α-cristobalite SiO₂(101) terminated by 4.9 non-geminal single silanol groups per nm², reaction O-Hf(NEtMe)3* + H2S → O-Hf(NEtMe)2(SH)* + HNEtMe (co-reactant's ligand exchange; following O-H* + Hf(NEtMe)4 → O-Hf(NEtMe)3* + HNEtMe; the grafted Hf is bonded to one O and one OH of the surface), 1.63 nm² surface cell by RPBE//r2SCAN+rVV10 (remark: r2SCAN+rVV10 missed its lab check on barriers; a lower path may exist; the saddle may be that of another motion) → activation barrier (from the adsorbed state) 0.23 eV, transition-state energy (relative to the separated reactants) 0.31 eV, reverse barrier (from the adsorbed products) 0.47 eV, overall barrier (largest rise from any state to a later one, desorption included) 0.50 eV